RPBE gives Cl_Ni at the NiSi2(111) (Si-terminated)/TiN(111) (N-terminated) coincidence interface (one impurity atom per 0.88 nm², near-coincidence match of 7:12 surface cells, in-plane rotation 10.9°, misfit accommodated by straining TiN -2.8% and -2.8%) (remark: not checked against measurements; an idealized interface, with no sites tried inside the TiN) a segregation energy from a substitutional site in bulk NiSi2 (negative if bound) (most stable site) of -3.44 eV. RPBE gives Al substituting for Si at the Σ3 (111)[1-10] symmetric tilt grain boundary in fluorite NiSi2 (one solute atom per 0.88 nm²) (remark: not checked against measurements) a segregation energy from a substitutional site in bulk NiSi2 (negative if bound) (most stable site) of 0.38 eV.